DFT results

[SevenNet-l3i5 (machine-learned potential)] La₂Y₃LuO₉ (space group P3m1, no. 156), (10-10)-plane biaxial strain: +1.6%: energy relative to the unstrained cell = 1.507 meV/atom, mean in-plane stress, positive in tension = 1.111 GPa
[PET-OMat-S (machine-learned potential)] Cs2MnF6 (space group P-3m1), +2% biaxial strain in the (0001) plane: energy relative to the unstrained cell = 2.029 meV/atom, mean in-plane stress, positive in tension = 0.865 GPa
[PET-OMAD-S (machine-learned potential)] SrCa₃Cu₄ (space group P3m1, no. 156), +2% axial strain in the [1-100] direction: energy relative to the unstrained cell = 1.583 meV/atom, uniaxial stress, positive in tension = 0.944 GPa
[hybrid DFT (HSE06)] SiGe3N4O2 (space group P1), +3% biaxial strain in the (001) plane (remark: doubtful: two programs disagree under PBEsol): energy relative to the unstrained cell = 18.23 meV/atom
[r²SCAN+D3(BJ)] AgSe₂O₅ (space group C2/c, no. 15), (001)-plane biaxial strain: -1.5%: energy relative to the unstrained cell = 1.640 meV/atom, mean in-plane stress, positive in tension = -0.950 GPa
[SevenNet-0 (machine-learned potential)] Ru₂CoNiSi₄ (space group Cmmm, no. 65), (010)-plane biaxial strain: +1.5%: energy relative to the unstrained cell = 3.973 meV/atom, mean in-plane stress, positive in tension = 3.370 GPa
[PET-OMAD-S (machine-learned potential)] Ta₂W₉Mo (space group P-3m1, no. 164), (11-20)-plane biaxial strain: -1.6%: energy relative to the unstrained cell = 11.12 meV/atom, mean in-plane stress, positive in tension = -7.231 GPa
[SevenNet-l3i5 (machine-learned potential)] Nb₄V₂Mo₃ (space group P-3m1, no. 164), (0001)-plane biaxial strain: +2%: energy relative to the unstrained cell = 5.395 meV/atom, mean in-plane stress, positive in tension = 2.620 GPa
[PET-OMAD-S (machine-learned potential)] CaZnSi (space group P6₃/mmc, no. 194), (0001)-plane biaxial strain: -0.75%: energy relative to the unstrained cell = 1.066 meV/atom, mean in-plane stress, positive in tension = -1.137 GPa
[DFT-PBEsol] 87R-SiC (space group R3m), +2.4% biaxial strain in the (0001) plane, other dimensions held: energy relative to the unstrained cell = 21.40 meV/atom, mean in-plane stress, positive in tension = 13.12 GPa
[DFT-PBEsol] PbSn₂Se₃ (space group Immm, no. 71), (001)-plane biaxial strain: +0.75%: energy relative to the unstrained cell = 0.973 meV/atom, mean in-plane stress, positive in tension = 0.761 GPa
[PET-OMAD-S (machine-learned potential)] InAl₃As₃P (space group Amm2, no. 38), strained +1.5% in shear between [100] and [001]: energy relative to the unstrained cell = 0.725 meV/atom, shear stress = 0.649 GPa
[PET-OMat-S (machine-learned potential)] Sc₂ZrTaN₄ (space group P2/m, no. 10), uniaxially strained by +2.25% along [001], zero transverse strain: energy relative to the unstrained cell = 7.278 meV/atom, uniaxial stress, positive in tension = 8.973 GPa
[EAM (force field)] W3Mo4 (space group Fmm2), +0.8% uniaxial strain along [001]: energy relative to the unstrained cell = 1.110 meV/atom, uniaxial stress, positive in tension = 2.823 GPa
[DFT-PBEsol] Pd3Co (space group P63/mmc), -0.75% biaxial strain in the (0001) plane: energy relative to the unstrained cell = 1.699 meV/atom, mean in-plane stress, positive in tension = -2.760 GPa
[DFT-PBEsol] monoclinic Ba₂BiTaO₆, (010)-plane biaxial strain: +1.5%: energy relative to the unstrained cell = 4.766 meV/atom, mean in-plane stress, positive in tension = 3.408 GPa